Simulation summary

Within r2SCAN molecular dynamics, the recoil ejection of Al from the surface of pristine Al(110) (kick along the outward normal to the Al atom, which has 11 Al-Al bonds to the surface and lies 1.28 Å below the highest atom, 0.90 nm² cell at 0 K, one trajectory after a recoil of 5.462 eV) is found to have a restoring force on Al at 8.59 fs of 1.24 eV/Å, a restoring force on Al at 17.82 fs of 0.77 eV/Å, a restoring force on Al at 25.88 fs of 0.10 eV/Å, a restoring force on Al at 35.66 fs of 0.21 eV/Å, a restoring force on Al at 43.9 fs of 0.68 eV/Å and a restoring force on Al at 54.2 fs of 1.06 eV/Å.

Within r2SCAN, an O atom (bonded to 2 Ga and 1 Zn; 2.67 Å from the defect) at interstitial H (charge +1; as a hydroxyl; nearest metals Ga at 2.3 Å, Zn at 2.3 Å, Ga at 2.4 Å, Ga at 2.5 Å and In at 2.8 Å) in a-InGaZnO (In:Ga:Zn = 1:4:1) (remark: not checked against measurements; a learned potential made the glass; without the cell's charged background, about 0.2 eV higher per unit of positive charge; with the core hole its sign may differ) is found to have an initial-state contribution to the O 1s binding energy shift from the average over O atoms in the defect-free film of 0.15 eV and an initial-state O 1s core-level binding energy shift relative to the same atom in the defect-free structure of 0.21 eV.

Within r2SCAN, a Ga atom (bonded to 4 O; 2.60 Å from the defect) at an O vacancy holding two H (charge 0; as two H on metals; the missing O was bonded to 3 Ga; nearest metals Ga at 1.9 Å, Ga at 2.2 Å, Ga at 2.6 Å, Ga at 2.7 Å and Ga at 2.9 Å) in Ga2O3 in the amorphous phase (remark: such values missed their lab check; a learned potential made the glass; the sign means little, as η is near 1) is found to have a quadrupole interaction constant C_Q of the ⁷¹Ga nucleus of 30.9 MHz and an EFG asymmetry parameter η of 0.92.

Within RPBE ΔSCF on r2SCAN+rVV10 geometries, a Ti atom (bonded to 4 O, and to Si of the surface) of intact adsorbed Ti(OiPr)4 on pristine NiSi(010) in the Pnma setting with b as the smallest lattice parameter (coverage 0.44 per nm²) (remark: its lab check passed, but had no case like this; the thin slab distorts; the surface is metastable, as it has a lower form; partly dissociated, with a bond stretched by over 18%; its calibration, in a metal, may not carry over; less sure for a transition metal in a compound) is found to have a Ti 2p3/2 BE (vs. E_F, one-point calibration to experiment) of 455.65 eV.

the gas-phase oxygen transfer Rh(C2H4)2(acac) + N2O → RhO(C2H4)2(acac) + N2 (acac: acetylacetonate) was studied in transition-state theory with Eckart tunneling on PBE0-D3(BJ)//ωB97X-D3(BJ) (remark: the same calculation in ωB97M-V missed its lab check on rates; needs a change of spin, so may be far slower; a far lower saddle may exist), where its log10(k_∞/cm³ molecule⁻¹ s⁻¹) at 100 °C on the triplet surface equals -39.2, its log10(k_∞/cm³ molecule⁻¹ s⁻¹) at 200 °C on the triplet surface equals -33.6, its log10(k_∞/cm³ molecule⁻¹ s⁻¹) at 300 °C on the triplet surface equals -29.8 and its log10(k_∞/cm³ molecule⁻¹ s⁻¹) at 400 °C on the triplet surface equals -27.1.

An O atom (neighbours In at 2.09 Å (which has 6 O), In at 2.14 Å (5 O), In at 2.22 Å (5 O); 2.62 Å from the defect) at interstitial H (charge -1; as H on metal; nearest metals Zn at 1.7 Å, In at 2.0 Å, Zn at 2.5 Å, In at 3.1 Å and In at 3.3 Å) in non-crystalline In-Zn oxide of metal composition In:Zn = 2:1 was studied in LAK ΔSCF on r2SCAN geometries (remark: not checked against measurements; a learned potential made the glass; usually not the lowest form at this charge; includes a lasting rearrangement of the glass; without the cell's charged background, about 0.2 eV higher per unit of positive charge), where its oxygen 1s core-level binding energy minus its mean value in the film without defects equals -0.73 eV.

B_W in a-W39Si23N38 (mean over sites) was studied in r2SCAN (remark: not checked against measurements; a learned potential made the glass; sites were chosen for an easy hop of the host's atom), where its activation barrier for a jump into an adjacent vacant W site equals 1.20 eV.

Within rev-vdW-DF2, an ordered monolayer of the carboxylic acid C7H6O2 (R-COOH → RCOO* + ½ H2, R = phenyl) on bare Re(0001) (4.36 molecules per nm², 2 per cell) (remark: this kind of calculation missed its lab check; a ring has leant over, and binds through its carbons) is found to have a z_max(molecules) − z_max(uncoated surface), excluding H atoms of 5.4 angstrom.

Within HSE06, N on O's site in HfO2 (space group Pca21) (on the O site with 3 Hf neighbours at a mean 2.10 Å, net spin 0 μB at charge +3 and 1 μB at charge +2) (remark: it has rearranged away from the named sites; a lower electronic state was found; the carrier changes its orbital on the way; one vibration describes it poorly; from an extrapolated curve; such barriers missed their lab check, and real ones can be far lower) is found to have a classical e⁻ capture barrier (CCD curve crossing, q_initial = +3) of 0.00 eV.

The etch step Cl2(g) → Cl (held as an anion, near the surface but with no covalent bond to it) + Cl (on the site's own Si and its neighbour Si), with the surface's Si-Si parted (the first reaction of Cl2 near the Si-Ge back bond of (*Ge)(*Si)(*SiCl)SiCl; Ge in place of one of the site's Si neighbours) on Cl-Si(100) surface (2×1, 1 Cl on each dimer atom) (1.18 nm² cell) was studied in HSE06-D3(BJ)//r2SCAN+rVV10 with a ωB97M-V cluster correction (remark: not checked against measurements), where its reactant adsorption energy (negative if bound) equals -0.16 eV and its energy of reaction (infinitely separated reactants to product) equals 0.11 eV.

The (C_As + Sn_Ga) complex in GaAs (charge 0, C3v symmetry, local vibrational mode: the 2nd highest of 2, mainly a stretch of Sn-C) was studied in RPBE at r2SCAN's lattice, where its harmonic wavenumber for a supercell of 64 lattice sites with single-k-point sampling equals 521 1/cm.

the elementary step AlI3* + NiCl2* → AlClI3* + NiCl* on Al-terminated Ni2Al3(10-11) was studied in optB88-vdW//rev-vdW-DF2 (remark: this method puts whole depositions too far uphill; an adsorbate has partly split), where its ΔE of reaction with adsorbates at infinite separation equals 0.28 eV.